First-principles data

According to LAK + Landauer transport, tungsten on the Ni sublattice at the Σ3 (112)[1-10] symmetric tilt grain boundary in NiAl with the CsCl structure (1.24 solute atoms/nm²) (remark: the same calculation in r2SCAN missed its lab check on pure metals' clean boundaries; may not be converged) has a RA_doped − RA_clean of 0.331 fΩ m², a RA of 0.637 fΩ m², a mean electron reflection probability of 40.0 % and a G/A (Landauer) of 0.6269 ×10¹⁵ S/m².